First-principles data

compound & symmetry & case & theory & result \\
\hline
TaP & I4_1md, No. 109 & sulfur substituting for phosphorus, 1 in 18 & PET-OMAD-S+D3(BJ) (machine-learned potential) & substitution energy -0.29 eV \\
Cu2HgSiS4 & I-42m, No. 121 & (100) surface, 10.8 Å film & r²SCAN & work function 6.29 eV \\